orthorhombic Bi2BaS4 [#63]
functional: r2SCAN+rVV10
gap slope with pressure: -26.0 meV/GPa
calculated gap slope with log volume: 1.57 eV
calculated least direct gap slope with log volume: 1.57 eV
hydrostatic bulk modulus: 60.5 GPa

orthorhombic Ga3IrScY2Ge2 [#38]
functional: r²SCAN
electrons per atom (filled shells, Ge 4p): 3.0
band centre from the Fermi level (filled shells, Ge 4p): -3.26 eV